First-principles data

| Crystal | Space group | Functional | States at Fermi level with spin-orbit coupling [per eV per atom] |
|---|---|---|---|
| cubic ScAuZnIn | F-43m, #216 | r2SCAN meta-GGA | 0.29 |